Simulation summary

We ran rev-vdW-DF2 on monoclinic W2Mo3 (#12) and found that its volume is 15.7 Å³ per atom.